First-principles data

When tetragonal ordered Cs0.5Rb0.5In0.5Ga0.5O2 (space group No. 82) (at p = 9 GPa) is calculated with PBEsol, the lowest optical phonon at the zone centre (negative if imaginary) is 88.19 cm⁻¹, the mean electronic relative permittivity is 3.842 and the long-wavelength refractive index (mean over directions) is 1.960.
We ran PET-MAD-S 1.6+D3(BJ) (machine-learned potential) on orthorhombic Cs2H2FI3 (space group No. 42) and found that its lowest optical phonon at the zone centre (negative if imaginary) is -36.77 cm⁻¹.
We ran r²SCAN+D4 on alpha-AgAlO2 (ε_biax = +2.4% in the (10-10) plane, all other strains zero) and found that its lowest optical phonon at the zone centre (negative if imaginary) is 98.60 cm⁻¹, its mean electronic relative permittivity is 5.368 and its long-wavelength refractive index (mean over directions) is 2.317.
When tetragonal GaAl6BN8 (space group No. 115) ((001) biaxial strain, ε = +2%) is calculated with r²SCAN, the lowest optical phonon at the zone centre (negative if imaginary) is 220.7 cm⁻¹, the mean lattice thermal conductivity at 300 K is 51.57 W/(m K), the lattice thermal conductivity across the c axis at 300 K is 53.15 W/(m K), the lattice thermal conductivity along the c axis at 300 K is 48.41 W/(m K) and the mean lattice thermal conductivity at 300 K with a single isotope of each element is 52.64 W/(m K).